DFT results

the study of a defect in DD-RSH-CAM (with r2SCAN's lattice and size correction) predicts that hydrogen in an interstitial position (H_{i}) in cubic Na3TeF [Pm-3m] has a defect acceptor ionization energy EA − EV from DD-RSH-CAM of 2.73 eV, a DD-RSH-CAM energy separation between the deepest defect level and the nearer of the VBM and CBM of 1.58 eV, an EC − ED of interstitial hydrogen (DD-RSH-CAM) of 1.58 eV and a formation energy of interstitial H⁺ with the Fermi level at the valence band maximum (DD-RSH-CAM, H2 gas reference) of 0.10 eV.